First-principles data

Q: What does HSE06 give for a Sb_N center in wurtzite AlN in No. 186 (charge +3, spin 3/2, about C3v symmetry, nucleus: Al with 4 N at 1.87 to 1.98 Å, 1 Sb at 2.54 Å and 3 Al at 2.55 Å, 2.54 Å from the atom with the most spin) (remark: the ground state is unsure; the isotropic part lacks core polarization)?
A: The ²⁷Al isotropic hyperfine coupling constant is -14.2 MHz and the axial part b of the aluminum-27 hyperfine interaction (A∥ = A_iso + 2b) is 1.16 MHz.